Calculations on MoOBr3(a) → MoBr3(a) + O(a) on the Si-terminated (110) face of Mo3Si with harmonic transition-state theory on RPBE//rev-vdW-DF2 yield a log₁₀ of the forward rate constant k_f (s⁻¹) at 200 °C of 5.7, a log₁₀ of the forward rate constant k_f (s⁻¹) at 300 °C of 7.0, a log₁₀ of the forward rate constant k_f (s⁻¹) at 400 °C of 8.0 and a log10(k_rev/s⁻¹) at 300 °C, per site at unit coverages of 3.9.
Calculations on the reaction (Cp)* → cyclo[CCHCHCHCH]* + H* on Si-terminated C54-TiSi2(111) with harmonic transition-state theory on optB88-vdW//rev-vdW-DF2 (remark: the same calculation in rev-vdW-DF2 missed its lab check on barriers; the surface itself rearranges) yield a log₁₀ of the forward rate constant k_f (s⁻¹) at 200 °C of 2.5, a log₁₀ of the forward rate constant k_f (s⁻¹) at 300 °C of 4.5, a log₁₀ of the forward rate constant k_f (s⁻¹) at 400 °C of 5.9 and a log10(k_rev/s⁻¹) at 300 °C, per site at unit coverages of 5.9.
Calculations on cyclo[C(CCH3)CHCH(O)CHCH]* → cyclo[C(CCH2)CHCH(O)CHCH]* + H* on Ru(10-11) with harmonic transition-state theory on RPBE//rev-vdW-DF2 yield a log₁₀ of the forward rate constant k_f (s⁻¹) at 200 °C of 8.2, a log₁₀ of the forward rate constant k_f (s⁻¹) at 300 °C of 9.0, a log₁₀ of the forward rate constant k_f (s⁻¹) at 400 °C of 9.5 and a log10(k_rev/s⁻¹) at 300 °C, per site at unit coverages of 7.3.
With harmonic transition-state theory on r²SCAN+rVV10//rev-vdW-DF2, we obtain for the reaction Al(acac)* → Al* + acac* on Al/Rh-terminated RhAl(110) (acac: acetylacetonate) (remark: the same calculation in rev-vdW-DF2 missed its lab check on barriers; the saddle has no imaginary mode on a rigid slab; the barrier may be too low, as DFT didn't follow the whole path; DFT didn't follow the whole path) a log₁₀ of the forward rate constant k_f (s⁻¹) at 200 °C of -14.5, a log₁₀ of the forward rate constant k_f (s⁻¹) at 300 °C of -10.0, a log₁₀ of the forward rate constant k_f (s⁻¹) at 400 °C of -6.9 and a log10(k_rev/s⁻¹) at 300 °C, per site at unit coverages of 4.9.